Simulation summary

Na2SiO2(OH)2 in C2 was studied in HSE06, where its computed least direct gap equals 6.48 eV. A (103) slab of NiCoSc in Imma was studied in learned potential, on a structure that it relaxed and DFT didn't, where its adsorption energy of N by a learned potential, on a structure that it relaxed and DFT didn't equals -1.85 eV. La3Ac2Ni6Si6 in I4/mmm was studied in r²SCAN+rVV10, where its volume equals 19 Å³ per atom. The (10-12) surface of PrNiP in P63/mmc was studied in RPBE, where its adsorption energy of C by RPBE equals 2.91 eV, its adsorption energy of CH3 by RPBE equals 0.23 eV and its adsorption energy of C less that of CH3 by RPBE equals 2.67 eV. Os₂LaB₂ in Fddd was studied in PBEsol, where its energy of formation equals -0.4 eV per atom. Within r²SCAN, SnBO₃ in R3̄ is found to have a binding energy of a hydrogen-like donor of 26.47 meV, an orbital radius of a hydrogen-like donor of 13.3 Å and a static permittivity that screens a point charge of 20.4. Within r²SCAN+rVV10, BaNaP in P6̄2m is found to have a net moment of 0.0 μB per atom. Within r²SCAN, CdPtSi in F4̄3m is found to have a volume of 19 Å³ per atom. Ce2H(NH2)N2 in Pm was studied in r²SCAN+rVV10, from the elastic constants, where its longitudinal sound speed of a polycrystal equals 5.12 km/s, its shear sound speed of a polycrystal equals 2.80 km/s and its Debye temperature from the elastic constants equals 400 K. Within a learned potential, on a structure that the potential relaxed and DFT didn't, PbMg in R3̄m is found to have a volume by a learned potential, on a structure that it relaxed and DFT didn't of 26.34 Å³ per atom, a formation energy by a learned potential, on a structure that it relaxed and DFT didn't of 0.016 eV per atom and an energy above rivals by a learned potential, on a structure that it relaxed and DFT didn't of 141 meV per atom. Mg2MnNi2 in I4/mmm was studied in PBEsol (remark: the magnetic order is undecided), where its net moment equals 0.0 μB per atom. aluminum-doped 4H-SiC with a doping concentration of 10^19.6 cm⁻³, annealed at 1200 °C after growth at 1800 °C, an anion share of 1 and a hydrogen pressure of 10^−1 bar was studied in VASP (PBEsol with hybrid band edges) (remark: hydrogen from H2 or its compound with the anion, whichever gives it the lower chemical potential), where its log10 of the holes per cm³ equals 17.17, its acceptor level equals 0.354 eV and its supersaturation equals -0.144 eV.